GFN1-xTB (tight binding) gives In on the Ge site (site 2 of 2) in Ge₂Si₃C₃ in Pm (1 in 8) a near-Fermi-level density of states (DOS, window half-width ≈ 0.4 eV) of 0.135 states/eV per atom. PET-OMat-S (machine-learned potential) predicts that a (112̄0)-oriented C40 vanadium disilicide surface (9.8 Å film) has a surface energy σ of 2.10 J/m². r2SCAN predicts that a neutral Cu vacancy in Ca2IrCuN in P4/mmm (30-atom cell, from the pure elements) has an energy of formation of -0.16 eV. r2SCAN predicts that the neutral Ti vacancy (site 2 of 3) in PtTi₃Si₄ in Pm (32-atom cell) has a near-Fermi-level density of states (DOS, window half-width ≈ 0.4 eV) of 0.526 states/eV per atom. rev-vdW-DF2 gives the neutral Si vacancy (site 3 of 3) in Ge₄Si₃ in I4̄m2 (28-atom cell, Si-rich) (remark: doubtful: it includes the strain energy of another functional's geometry) an energy of formation of 2.20 eV. HISS predicts that a (010)-oriented Sn₂CaSe₃ surface in C2/m (12.7 Å film) has a conduction band minimum below the vacuum level of 4.24 eV. MS2 gives N on the O site (site 3 of 4) in FeLa₃O₆ in Cmc2₁ (8.33% N) a net spin magnetisation per cell of 3 Bohr magnetons and a largest local spin magnetic moment μ_spin of 1.411 Bohr magnetons. PBEsol gives the (110) surface of CrFeCoGa in F-43m (4.0 Å film) an electron work function of 4.89 eV. LDA predicts that Ni₂TaTe₂ in Pnma has a near-Fermi-level density of states (DOS, window half-width ≈ 0.4 eV) of 0.516 states/eV per atom. r2SCAN gives Mn on the Ge site in D03 Fe₃Ge (1 in 8) a near-Fermi-level density of states (DOS, window half-width ≈ 0.4 eV) of 0.759 states/eV per atom, a near-EF spin polarization of -47.13 %, a net spin magnetisation per cell of 61.28 Bohr magnetons and a largest local spin magnetic moment μ_spin of 3.188 Bohr magnetons. PBEsol predicts that F on the O site (4-fold site) in Ti₃O₄ in I4/mmm (1 in 20) has a near-Fermi-level density of states (DOS, window half-width ≈ 0.4 eV) of 0.397 states/eV per atom. HISS+SOC predicts that a (001)-oriented TiWO₄ surface in P2₁ (5.1 Å film) has a calculated minimum direct energy gap of 1.715 eV. PBEsol gives a (110) thin film of iron tetraphosphide (about 9 Å thick, with Sb for the outermost P) a conduction band minimum below the vacuum level of 3.97 eV. r2SCAN+D3(BJ) gives NbTi₂P in Cmcm an enthalpy of formation of -0.94 eV per atom. r2SCAN+rVV10 predicts that a neutral O vacancy (site 3 of 4) in Na4CoO4 in P-1 (36-atom cell) (remark: not the ground state) has a net spin magnetisation per cell of 18 Bohr magnetons and a largest local spin magnetic moment μ_spin of 3.006 Bohr magnetons. HSEsol gives Fe on the Sn site in SnCdAg₂SSe₃ in Cm (1 in 4) a calculated largest energy gap near the Fermi level of 0.654 eV, a calculated electronic gap between occupied and empty levels of 0.000 eV, a net spin magnetisation per cell of 4 Bohr magnetons and a largest local spin magnetic moment μ_spin of 3.778 Bohr magnetons. PBEsol gives B on the C site (site 3 of 3) in Zr₈C₄O in P4̄m2 (1 in 8) a near-Fermi-level density of states (DOS, window half-width ≈ 0.4 eV) of 0.550 states/eV per atom. PBEsol predicts that Ag on the vanadium site in dreyerite (BVO) (1 in 6) has a substitution energy E_sub of 11.76 eV. HSE06 gives Zr3AlC in Cmcm (remark: doubtful: it includes the strain energy of another functional's geometry) an enthalpy of formation of -0.72 eV per atom. OFR2 predicts that SnLu₂Te in I4̄2d has an effective mass of electrons of 0.91 m_e. r2SCAN gives a (112̄0)-oriented Cd₃Mg₂S₄Te surface in R3m (4.2 Å film) a VBM depth below vacuum of 6.20 eV. Stillinger-Weber (force field) predicts that a (100)-oriented Zn₅S₃Se₂ surface in Imm2 (7.7 Å film) has a surface energy σ of 1.07 J/m². N12 predicts that N on the O site (5-fold site) in NbCrSr₂O₆ in C2/m (1 in 18) (remark: not the ground state) has a net spin magnetisation per cell of 7.999 Bohr magnetons and a largest local spin magnetic moment μ_spin of 2.539 Bohr magnetons. SCAN+rVV10 predicts that O on the B site in CrB-type niobium monoboride (1 in 14) has a near-Fermi-level density of states (DOS, window half-width ≈ 0.4 eV) of 0.294 states/eV per atom. PBEsol predicts that Ni₂NbTa₃Si₄ in Cm has a K0 of 227 GPa. HSE06 gives Zr on the Nb site (site 2 of 2) in TiNb₂Ta₂C₅ in R3m (1 in 8) a substitution energy E_sub of -0.52 eV. SOGGA predicts that Pt₃SrSi₂ in P6/mmm has a near-Fermi-level density of states (DOS, window half-width ≈ 0.4 eV) of 0.502 states/eV per atom. LDA predicts that PdSc₂ in Fd3̄m (remark: doubtful: it includes the strain energy of another functional's geometry) has an enthalpy of formation of -0.65 eV per atom. r2SCAN+rVV10 gives Co on the Ni site in B20 nickel monosilicide in P2₁3 (12.5% Co) a near-Fermi-level density of states (DOS, window half-width ≈ 0.4 eV) of 0.301 states/eV per atom. r2SCAN gives S on the O site in La₄O in R3̄m (1 in 7) a near-Fermi-level density of states (DOS, window half-width ≈ 0.4 eV) of 1.083 states/eV per atom. r2SCAN+rVV10 predicts that a sheet of ZrSSe in P2/m (2 layers) has a VBM depth below vacuum of 6.22 eV. PBEsol+DMFT predicts that the neutral Mn vacancy in Sn₂Mn₃S₂ in R3̄m (28-atom cell) has a maximum long-time d-shell magnetic moment in the paramagnetic phase of 2.804 Bohr magnetons and a largest equal-time local magnetic moment of any d shell of 3.156 Bohr magnetons.